* amorphous InGaZnO4 (cooled at 3 K/ps), O atom (bonded to 1 Ga and 2 Zn; to 2 Ga and 2 Zn without the defect; 2.13 Å from the defect) at an O vacancy (charge 0; the missing O was bonded to 2 In, 1 Ga and 1 Zn; nearest metals Zn at 1.5 Å, In at 1.9 Å, Ga at 2.1 Å, In at 3.0 Å and Ga at 3.6 Å): LAK on r²SCAN geometries (remark: such values missed their lab check; a learned potential made the glass; includes a lasting rearrangement of the glass) ¹⁷O quadrupole coupling constant (C_Q) 5.65 MHz